{"formula": "amorphous multicomponent oxide with In, Ga and Zn cations in a mole ratio of 2:3:1", "case": "In atom (bonded to 5 O; to 6 O without the defect; 2.55 Å from the defect) at an O vacancy holding one H (charge +1; as H on metal; the missing O was bonded to 2 In and 1 Ga; nearest metals Ga at 1.9 Å, In at 1.9 Å, In at 2.5 Å, Ga at 2.9 Å and Zn at 3.0 Å)", "xc": "DFT-r2SCAN", "remark": "not checked against measurements; a learned potential made the glass; without the cell's charged background, about 0.2 eV higher per unit of positive charge; with the core hole its sign may differ", "initial-state indium 1s core-electron binding energy minus its mean value in the film without defects [eV]": 0.18, "In 1s binding energy shift without final-state effects, relative to the same atom in the absence of the defect [eV]": 0.36}